Crystal	Symmetry	Method	avg. Bader charge (Cu) [e]	avg. Bader charge (Fe) [e]	avg. Bader charge (Cr) [e]	avg. Bader charge (Se) [e]
CuFeCrSe4	P4122	r2SCAN	0.47	0.91	1.24	-0.66